DFT results

Calculations on orthorhombic ordered V₂Al₀.₇₅Ga₀.₂₅ [Immm] with PBEsol yield a formation energy of -0.19 eV/atom. Calculations on a nanosheet of monoclinic Se₄TeV [C2/m] (number of layers: 1) with rVV10 yield a formation energy of -0.15 eV/atom. Calculations on orthorhombic AgCu₅ [Cmmm] with LDA (remark: doubtful: it includes the strain energy of another functional's geometry) yield a formation energy of 0.06 eV/atom. Calculations on Zr4Pd4In2BiSb [I-4] with PET-OMAD-S (machine-learned potential) yield a formation energy of -0.68 eV/atom. Calculations on La8P4S3 [C2/m] with rev-vdW-DF2 (remark: doubtful: it includes the strain energy of another functional's geometry) yield a formation energy of -1.82 eV/atom. Calculations on orthorhombic B₃W₂ [Imm2] with revTPSS (remark: doubtful: it includes the strain energy of another functional's geometry) yield a formation energy of -0.36 eV/atom. Calculations on WPt2 [Immm] with r2SCAN+SOC yield a formation energy of -0.32 eV/atom. Calculations on Ca3RhGa3Ge2 [P-62m] with r2SCAN+rVV10 yield a formation energy of -0.67 eV/atom. Calculations on Fe5Ni6Ge [Immm] with r2SCAN yield a formation energy of -0.12 eV/atom. Calculations on trigonal ordered PbSn₂S₁.₅Se₁.₅ [P3̄m1] with MACE-MPA-0 (machine-learned potential) yield a formation energy of -0.46 eV/atom. With vdW-DF-C09, we obtain for rhombohedral MgPd₂Sr [R3̄m] a formation energy of -0.60 eV/atom. With LDA, we obtain for cubic CuMgRhSn [F4̄3m] (remark: doubtful: it includes the strain energy of another functional's geometry) a formation energy of -0.33 eV/atom.